* cubic Ba4O3 in P-43m, +3.6% biaxial strain in (111), no Poisson relaxation: r2SCAN+D3(BJ) energy difference ΔE with respect to the unstrained lattice 18.99 meV atom⁻¹, average in-plane stress (tensile positive) 2.515 GPa